trigonal titanium tantalum tungsten nitride TiTa₃W₂N₆ [P3m1], N-site P (site 4 of 6), 16.7% P doping
functional: SCAN
electronic DOS in a window of about ±0.4 eV centered on the Fermi energy: 0.302 states/eV per atom
spin polarization around the Fermi energy: -20.02 %
total magnetic moment per cell: 0.727 Bohr magnetons
maximum atom-resolved spin moment: 0.407 Bohr magnetons

monoclinic strontium scandium oxide Sr₂Sc₂O₅ [C2/m], (010) slab, 6.2 Å thick film
functional: DFT (r2SCAN)
valence band maximum below the vacuum level: 4.29 eV